First-principles data

crystal & space group & theory & V/N [Å3/atom] \\
\hline
BaSrAl4S4Se4 & C222 & PBEsol & 25.5 \\